compound	case	theory	minimum O-Zr distance between adsorbate O and surface Zr [Å]	minimum Si-O distance between adsorbate Si and surface O [Å]	largest Δr(Si–O) upon adsorption [Å]	largest Δr(C–O) upon adsorption [Å]
Si(OEt)4 adsorbed on bare monoclinic ZrO2(-111)	coverage 0.75 per nm², intact	r2SCAN+rVV10	2.26	1.74	0.118	0.020